{"formula": "amorphous SiO₂ film surface with an areal OH density of 4.1/nm²", "case": "reaction O-H* + TaCl5 → O-TaCl4* + HCl at a full inhibitor layer of (dimethylamino)trimethylsilane (bound by SiMe3(NMe2) + H* → SiC3H9* + C2H7N; 2.8 per nm²), 1.45 nm² supercell, gas pressure 10 Pa", "xc": "transition-state theory on optB88-vdW//r²SCAN+rVV10", "remark": "not checked against measurements; one patch of a glass that a learned potential made; the slab has a lower form; with estimated vibrations", "log10 of the rate constant from the adsorbed state in s⁻¹ at 400 °C": -1.5}